First-principles data

Y2LuScS6 (No. 12) / HSE06 (remark: doubtful: it includes the strain energy of another functional's geometry) / enthalpy of mixing ΔH_mix from the Cmcm end members YLuS3 and YScS3 -1.353 meV atom⁻¹